Simulation summary

MPB, on r2SCAN with the gap of HSE06 gives As2Se3 (Pnma) (remark: the shortest wavelength that was tried) a shortest wavelength at which a waveguide's dispersion is anomalous of 1169 nm.

MPB, on r2SCAN+rVV10 with the gap of HSE06 predicts that Zn4TeSe2S (I-42m) has a shortest wavelength at which a waveguide's dispersion is anomalous of 753 nm.

MPB, on r2SCAN+rVV10 with the gap of HSE06 gives In7Te10 (R32) a shortest wavelength at which a waveguide's dispersion is anomalous of 944 nm.

MPB, on r2SCAN with the gap of HSE06 gives SrHfO₃ (Pnma) a shortest wavelength at which a waveguide's dispersion is anomalous of 562 nm.